Formula	Case	Functional	Remark	Quadrupole coupling C_Q of ¹⁷O [MHz]
In$_2$O$_3$ in the amorphous state	O atom (bonded to 4 In; 3.95 Å from the defect) at an O vacancy holding one H (charge +1; as H on metal; the missing O was bonded to 4 In; nearest metals In at 2.0 Å, In at 2.5 Å, In at 2.6 Å, In at 3.0 Å and In at 3.7 Å)	HSE06 on r²SCAN geometries	such values missed their lab check; a learned potential made the glass; the sign means little, as η is near 1	-2.02
amorphous InGaZnO$_4$ with a low mass density of 5.53 g cm⁻³	O atom (bonded to 1 In, 1 Ga and 1 Zn; 2.76 Å from the defect) at an O vacancy holding one H (charge -1; as H on metal; the missing O was bonded to 3 In and 1 Ga; nearest metals Ga at 1.9 Å, In at 2.6 Å, In at 2.7 Å, In at 3.1 Å and Ga at 3.2 Å)	HSE06 on r²SCAN geometries	such values missed their lab check; a learned potential made the glass; metals trap two of the electrons, and in HSE06 such forms are almost never as stable as charge +1; includes a lasting rearrangement of the glass	4.65
amorphous phase of In-Ga-Zn-O with 1:1:4 cation stoichiometry	O atom (bonded to 1 Ga and 2 Zn; to 1 Ga and 3 Zn without the defect; 3.37 Å from the defect) at an O vacancy (charge +2; the missing O was bonded to 1 In and 3 Zn; nearest metals Zn at 2.0 Å, Zn at 2.3 Å, In at 2.4 Å, Zn at 2.6 Å and Zn at 3.3 Å)	LAK on r²SCAN geometries	such values missed their lab check; a learned potential made the glass	-2.92
amorphous phase of In-Ga-Zn-O with 1:3:2 cation stoichiometry	O atom (bonded to 1 In and 2 Ga; 3.20 Å from the defect) at interstitial H (charge -1; as a hydroxyl; nearest metals Ga at 2.4 Å, Ga at 2.5 Å, Ga at 2.5 Å, Ga at 2.7 Å and In at 3.3 Å)	LAK on r²SCAN geometries	such values missed their lab check; a learned potential made the glass; it may ionize in a larger cell; metals trap two of the electrons, and in HSE06 such forms are almost never as stable as charge +1	5.54